Q: What does BLYP give for intermetallic CaZn (Pm-3m)?
A: The average volume per atom is 25.4 Å3/atom.